First-principles data

Q: What does transition-state theory on r2SCAN+rVV10 give for the reaction [CH3O]* + Ru(EtCp)(dmpd) → dmpd* + [CH3O]Ru(EtCp) (Ru(EtCp)(dmpd) = (2,4-dimethylpentadienyl)(ethylcyclopentadienyl)ruthenium) at a full inhibitor layer of trimethoxy(propyl)silane (bound by Si(nPr)(OMe)3 → SiC5H13O2* + CH3O*; 1.7 per nm²), less one molecule per cell, on bare TiN(100) (1.78 nm² cell, gas at 10 Pa) (remark: not checked against measurements; from a constrained structure, not a true saddle; its electronic state is in doubt; with estimated vibrations)?
A: The common logarithm of the net per-site reaction rate in s⁻¹ at 150 °C, competition from other reactions ignored is -21.3, the common logarithm of the net per-site reaction rate in s⁻¹ at 250 °C, competition from other reactions ignored is -16.9 and the common logarithm of the net per-site reaction rate in s⁻¹ at 350 °C, competition from other reactions ignored is -13.9.

Q: What does transition-state theory on rev-vdW-DF2//r2SCAN+rVV10 give for the reaction Ru(EtCp)2 → C14H17Ru* + H* (by C-H scission; Ru(EtCp)2 = bis(ethylcyclopentadienyl)ruthenium) at a full inhibitor layer of benzenethiol (bound by PhSH → C6H5* + S* + ½ H2; 1.9 per nm²) on clean (0001) surface of ruthenium (at a gas pressure of 10 Pa, in a 1.57 nm² simulation cell) (remark: not checked against measurements; an unconfirmed saddle; the inhibitors move aside, over an unknown barrier; with estimated vibrations)?
A: The common logarithm of the net per-site reaction rate in s⁻¹ at 150 °C, competition from other reactions ignored is -30.1, the common logarithm of the net per-site reaction rate in s⁻¹ at 250 °C, competition from other reactions ignored is -24.7 and the common logarithm of the net per-site reaction rate in s⁻¹ at 350 °C, competition from other reactions ignored is -20.9.

Q: What does transition-state theory on rev-vdW-DF2//r2SCAN+rVV10 give for the reaction HfCp(NMe2)3 → Hf(C5H5)(NMe2)2* + NMe2* (HfCp(NMe2)3 = (cyclopentadienyl)tris(dimethylamido)hafnium) at a full inhibitor layer of HCOOH (bound by HCOOH → CHO2* + ½ H2; 6.7 per nm²), less one molecule per cell, on clean (111) surface of copper (at a gas pressure of 10 Pa, in a 1.48 nm² simulation cell) (remark: not checked against measurements; the inhibitors move aside, over an unknown barrier; the product can fall back, so it assumes a further step that takes 1 s; with estimated vibrations)?
A: The common logarithm of the net per-site reaction rate in s⁻¹ at 150 °C, competition from other reactions ignored is -1.3, the common logarithm of the net per-site reaction rate in s⁻¹ at 250 °C, competition from other reactions ignored is -3.6 and the common logarithm of the net per-site reaction rate in s⁻¹ at 350 °C, competition from other reactions ignored is -5.8.

Task: estimate the transition-state theory on r2SCAN+rVV10 result for the reaction BuPO3H2 → O2P(OH)Bu* + H* (by O-H scission; BuPO3H2 = butylphosphonic acid) on hydroxylated ZrO2(-111) in the monoclinic phase, with 4.5 bridging OH/nm² (at a gas pressure of 10 Pa, in a 1.33 nm² simulation cell) (remark: this method missed its lab check on sticking probabilities; a lower path may exist; includes a rearrangement of the surface; the product can fall back, so it assumes a further step that takes 1 s; the product is barely a minimum).
Answer: common logarithm of the net per-site reaction rate in s⁻¹ at 150 °C, competition from other reactions ignored 0.0, common logarithm of the net per-site reaction rate in s⁻¹ at 250 °C, competition from other reactions ignored 0.0, common logarithm of the net per-site reaction rate in s⁻¹ at 350 °C, competition from other reactions ignored 0.0 and common logarithm of the net per-site reaction rate in s⁻¹ at 450 °C, competition from other reactions ignored 0.0

Q: What does transition-state theory on optB88-vdW//r2SCAN+rVV10 give for the reaction [C5H14NSi]* + SiH2I2 → I* + [C5H14NSi]SiH2I* at a full inhibitor layer of (dimethylamino)trimethylsilane (bound by SiMe3(NMe2) → SiC5H14N* + ½ H2; 2.0 per nm²) on clean (110) surface of tungsten (at a gas pressure of 10 Pa, in a 1.48 nm² simulation cell) (remark: not checked against measurements; a product has no bond to the surface, and might desorb; other bonds change too; with estimated vibrations)?
A: The common logarithm of the net per-site reaction rate in s⁻¹ at 250 °C, competition from other reactions ignored is -3.0, the common logarithm of the net per-site reaction rate in s⁻¹ at 400 °C, competition from other reactions ignored is -2.4 and the common logarithm of the net per-site reaction rate in s⁻¹ at 550 °C, competition from other reactions ignored is -2.3.

Q: What does transition-state theory on rev-vdW-DF2//r2SCAN+rVV10 give for the reaction N-H* + Ru(EtCp)2 → N-Ru(EtCp)* + EtCpH (Ru(EtCp)2 = bis(ethylcyclopentadienyl)ruthenium) at a full inhibitor layer of hexafluoroacetylacetone (enol) (bound by Hhfac + NH2* → C5HO2F6* + NH3; 1.7 per nm²) on amorphous Si3N4 with 4.3×10¹⁴ cm⁻² NH2 and 4.3×10¹⁴ cm⁻² NH (at a gas pressure of 10 Pa, in a 1.16 nm² simulation cell) (remark: not checked against measurements; its edge-sharing tetrahedra may be unusually reactive; one patch of a glass that a learned potential made; the slab has a lower form; with estimated vibrations)?
A: The common logarithm of the net per-site reaction rate in s⁻¹ at 150 °C, competition from other reactions ignored is -35.9, the common logarithm of the net per-site reaction rate in s⁻¹ at 250 °C, competition from other reactions ignored is -28.3 and the common logarithm of the net per-site reaction rate in s⁻¹ at 350 °C, competition from other reactions ignored is -23.2.

Task: estimate the transition-state theory on HSE06-D3(BJ)//r2SCAN+rVV10 result for the reaction [C4H10O3P]* + Ru(dmbd)(CO)3 → [C4H10O3P]Ru(dmbd)(CO)2* + CO (Ru(dmbd)(CO)3 = tricarbonyl(2,3-dimethylbutadiene)ruthenium) at a full inhibitor layer of butylphosphonic acid (bound by BuPO3H2 + OH* → PC4H10O3* + H2O; 3.4 per nm²), less one molecule per cell, on a-SiO2 with a surface OH coverage of 4.1 per nm² (at a gas pressure of 10 Pa, in a 1.45 nm² simulation cell) (remark: not checked against measurements; a higher saddle may lie on the way; an unconfirmed saddle; one patch of a glass that a learned potential made; the reference layer relaxed to a lower form; the slab has a lower form; with estimated vibrations).
Answer: common logarithm of the net per-site reaction rate in s⁻¹ at 150 °C, competition from other reactions ignored -13.1, common logarithm of the net per-site reaction rate in s⁻¹ at 250 °C, competition from other reactions ignored -10.8 and common logarithm of the net per-site reaction rate in s⁻¹ at 350 °C, competition from other reactions ignored -9.2

Q: What does transition-state theory on optB88-vdW//r2SCAN+rVV10 give for the reaction Ru(tmm)(CO)3 → Ru(tmm)(CO)2* + CO (Ru(tmm)(CO)3 = tricarbonyl(trimethylenemethane)ruthenium) at a full inhibitor layer of aniline (bound by aniline + OH* → C6H6N* + H2O; 4.5 per nm²), less one molecule per cell, on a-Al2O3 with a surface OH coverage of 7.2 per nm² (at a gas pressure of 10 Pa, in a 1.11 nm² simulation cell) (remark: not checked against measurements; from a constrained structure, not a true saddle; one patch of a glass that a learned potential made; the final products' energy is unknown; the slab has a lower form; with estimated vibrations)?
A: The common logarithm of the net per-site reaction rate in s⁻¹ at 150 °C, competition from other reactions ignored is -34.0, the common logarithm of the net per-site reaction rate in s⁻¹ at 250 °C, competition from other reactions ignored is -27.5 and the common logarithm of the net per-site reaction rate in s⁻¹ at 350 °C, competition from other reactions ignored is -23.1.

Q: What does transition-state theory on r2SCAN+rVV10 give for the reaction Hf(NMe2)4 → C8H23HfN4* + H* (by C-H scission; Hf(NMe2)4 = tetrakis(dimethylamido)hafnium) at a full inhibitor layer of (dimethylamino)trimethylsilane (bound by SiMe3(NMe2) → SiC5H14N* + ½ H2; 1.8 per nm²), less one molecule per cell, on clean (111) surface of platinum (at a gas pressure of 10 Pa, in a 1.67 nm² simulation cell) (remark: not checked against measurements; assumes that the H is carried off; with estimated vibrations)?
A: The common logarithm of the net per-site reaction rate in s⁻¹ at 150 °C, competition from other reactions ignored is 3.6, the common logarithm of the net per-site reaction rate in s⁻¹ at 250 °C, competition from other reactions ignored is 4.1 and the common logarithm of the net per-site reaction rate in s⁻¹ at 350 °C, competition from other reactions ignored is 4.0.

Task: estimate the transition-state theory on r2SCAN+rVV10 result for the reaction Mo(PhEt)2 → Mo(PhEt)* + PhEt (with further changes of bonds; Mo(PhEt)2 = bis(ethylbenzene)molybdenum) on Si(100)-(2×1), with one H on each dimer atom (1.18 nm² cell, gas at 10 Pa) (remark: this method missed its lab check on sticking probabilities; a lower path may exist; a structure isn't fully relaxed; an electron probably moves on adsorption; crowded by its periodic images; from a constrained structure, not a true saddle; other bonds change too; with estimated vibrations).
Answer: common logarithm of the net per-site reaction rate in s⁻¹ at 150 °C, competition from other reactions ignored -18.8, common logarithm of the net per-site reaction rate in s⁻¹ at 250 °C, competition from other reactions ignored -15.5, common logarithm of the net per-site reaction rate in s⁻¹ at 350 °C, competition from other reactions ignored -13.2 and common logarithm of the net per-site reaction rate in s⁻¹ at 450 °C, competition from other reactions ignored -11.6

Q: What does transition-state theory on optB88-vdW//r2SCAN+rVV10 give for the reaction [C6H17N2Si]* + HfCl4 → Cl* + [C6H17N2Si]HfCl3* at a full inhibitor layer of bis(dimethylamino)dimethylsilane (bound by SiMe2(NMe2)2 → SiC6H17N2* + ½ H2; 2.0 per nm²) on bare Mo(110) (1.54 nm² cell, gas at 10 Pa) (remark: not checked against measurements; an unconfirmed saddle; the product can fall back, so it assumes a further step that takes 1 s; with estimated vibrations)?
A: The common logarithm of the net per-site reaction rate in s⁻¹ at 150 °C, competition from other reactions ignored is -4.1, the common logarithm of the net per-site reaction rate in s⁻¹ at 250 °C, competition from other reactions ignored is -4.8 and the common logarithm of the net per-site reaction rate in s⁻¹ at 350 °C, competition from other reactions ignored is -6.2.

Q: What does transition-state theory on ωB97M-V//r2SCAN+rVV10 give for the reaction [C2H3O2]* + HfCl4 → Cl* + [C2H3O2]HfCl3* at a full inhibitor layer of acetic acid (bound by AcOH + OH* → C2H3O2* + H2O; 4.1 per nm²), less one molecule per cell, on amorphous MoO3 with 4.1 OH per nm² (a model of molybdenum's native oxide) (1.46 nm² cell, gas at 10 Pa) (remark: not checked against measurements; a structure isn't fully relaxed; one patch of a glass that a learned potential made; other bonds change too; the product can fall back, so it assumes a further step that takes 1 s; the reference layer relaxed to a lower form; with estimated vibrations)?
A: The common logarithm of the net per-site reaction rate in s⁻¹ at 150 °C, competition from other reactions ignored is 1.5, the common logarithm of the net per-site reaction rate in s⁻¹ at 250 °C, competition from other reactions ignored is -1.5 and the common logarithm of the net per-site reaction rate in s⁻¹ at 350 °C, competition from other reactions ignored is -3.5.

Q: What does transition-state theory on HSE06-D3(BJ)//r2SCAN+rVV10 give for the reaction [C2H3O2]* + Hf(NEtMe)4 → NEtMe* + [C2H3O2]Hf(NEtMe)3* (Hf(NEtMe)4 = tetrakis(ethylmethylamido)hafnium) at a full inhibitor layer of acetic acid (bound by AcOH + OH* → C2H3O2* + H2O; 6.7 per nm²), less one molecule per cell, on a-HfO2 with a surface OH coverage of 6.7 per nm² (at a gas pressure of 10 Pa, in a 1.19 nm² simulation cell) (remark: not checked against measurements; an unconfirmed saddle; crowded by its periodic images; one patch of a glass that a learned potential made; the product can fall back, so it assumes a further step that takes 1 s; with estimated vibrations)?
A: The common logarithm of the net per-site reaction rate in s⁻¹ at 150 °C, competition from other reactions ignored is -28.3, the common logarithm of the net per-site reaction rate in s⁻¹ at 250 °C, competition from other reactions ignored is -26.8 and the common logarithm of the net per-site reaction rate in s⁻¹ at 350 °C, competition from other reactions ignored is -25.7.